{"formula": "Cu (111), bare", "case": "reaction Ru(dmpd)2 → Ru(dmpd)* + dmpd* (Ru(dmpd)2 = bis(2,4-dimethylpentadienyl)ruthenium) at a full inhibitor layer of aniline (bound by aniline → C6H6N* + ½ H2; 5.4 per nm²), 1.48 nm² cell", "xc": "rev-vdW-DF2//r2SCAN+rVV10", "remark": "not checked against measurements; a surface atom is drawn up, over an unknown barrier; from a constrained structure, not a true saddle", "TS energy relative to separated reactants [eV]": 2.92, "activation barrier relative to the adsorbed state [eV]": 3.38, "TS energy on the inhibited surface relative to that on the uninhibited surface, each at its best site [eV]": 2.02}
{"formula": "hydrogen-terminated 4H-SiC(0001) surface with one H bonded to each topmost Si", "case": "(1-ethyl-1,4-cyclohexadiene)(ethylbenzene)ruthenium adsorbed, 0.98 nm² cell, gas at 10 Pa", "xc": "transition-state theory on r2SCAN+rVV10", "remark": "not checked against measurements; crowded by its periodic images; on the hexagonally stacked one of this polytype's two terraces", "log10 of the equilibrium fractional coverage by the intact molecule at 250 °C, ignoring reactions": -7.7}
{"formula": "bare TiN(100) surface", "case": "reaction Y(MeCp)3 → C18H20Y* + H* (by C-H scission, on the surface's metal atoms; Y(MeCp)3 = tris(methylcyclopentadienyl)yttrium) at a full inhibitor layer of aniline (bound by aniline → C6H6N* + ½ H2; 4.5 per nm²), 1.78 nm² cell, gas at 10 Pa", "xc": "transition-state theory on optB88-vdW//r2SCAN+rVV10", "remark": "not checked against measurements; a higher saddle may lie on the way; a product has no bond to the surface, and might desorb; from a constrained structure, not a true saddle; other bonds change too; with estimated vibrations", "log10 of the back-reaction rate constant in s⁻¹ at 250 °C": -2.1}
{"formula": "HfO2(-111) (monoclinic, hydroxylated, terminal OH 2.3/nm², bridging OH 2.3/nm²)", "case": "HfCl4 adsorbed on a full inhibitor layer of (dimethylamino)trimethylsilane (bound by SiMe3(NMe2) + H* → SiC3H9* + C2H7N; 3.1 per nm²), 1.31 nm² cell", "xc": "rev-vdW-DF2//r2SCAN+rVV10", "remark": "not checked against measurements", "adsorption energy of the intact molecule, negative when bound [eV]": -0.28}
{"formula": "a-SiO2 slab with 4.1 surface OH per nm²", "case": "tris(methylcyclopentadienyl)yttrium adsorbed on a full inhibitor layer of (dimethylamino)trimethylsilane (bound by SiMe3(NMe2) + H* → SiC3H9* + C2H7N; 2.8 per nm²), less one molecule per cell,, 1.45 nm² cell, gas at 10 Pa", "xc": "transition-state theory on HSE06-D3(BJ)//r2SCAN+rVV10", "remark": "not checked against measurements; one patch of a glass that a learned potential made; the slab has a lower form; with estimated vibrations", "log10 of the equilibrium fractional coverage by the intact molecule at 250 °C, ignoring reactions": -5.3}
{"formula": "bare Ru(0001)", "case": "reaction Ru(tmm)(CO)3 → Ru(tmm)(CO)2* + CO* (Ru(tmm)(CO)3 = tricarbonyl(trimethylenemethane)ruthenium) at a full inhibitor layer of p-toluidine (bound by toluidine → C7H8N* + ½ H2; 1.9 per nm²), 1.57 nm² cell, gas at 10 Pa", "xc": "transition-state theory on r2SCAN+rVV10", "remark": "not checked against measurements; from a constrained structure, not a true saddle; the inhibitors move aside, over an unknown barrier; the top may be a constrained point on the way into the layer; with estimated vibrations", "log10 of the prefactor of the reaction from the adsorbed state in s⁻¹ at 250 °C": 12.1, "log10 k_fwd (k_fwd in s⁻¹, adsorbed reactant) at 250 °C": -1.2}
{"formula": "Cu2O(100) with 5.6 bridging OH per nm² (a model of copper's native oxide)", "case": "reaction Si(nPr)(OMe)3 → Si(nPr)(OMe)2* + OMe* (with one of the surface's OH pulled off it and onto the Si in the product's settled form, so that the unit has no bond to the surface; Si(nPr)(OMe)3 = trimethoxy(propyl)silane), 1.43 nm² cell", "xc": "HSE06-D3(BJ)//r2SCAN+rVV10", "remark": "r2SCAN+rVV10 missed its lab check on barriers; a lower path may exist", "activation barrier relative to the adsorbed state [eV]": 1.30, "TS energy relative to separated reactants [eV]": 0.11}
{"formula": "Rh (111), bare", "case": "reaction [C6H5N]H* + Ru(EtCp)2 → [C6H5N]Ru(EtCp)* + EtCpH (Ru(EtCp)2 = bis(ethylcyclopentadienyl)ruthenium) at a full inhibitor layer of aniline (bound by aniline → C6H6N* + ½ H2; 3.0 per nm²), 0.99 nm² cell", "xc": "r2SCAN+rVV10", "remark": "not checked against measurements; crowded by its periodic images; r2SCAN+rVV10's magnetism here may be an artefact", "activation barrier relative to the adsorbed state [eV]": 2.78}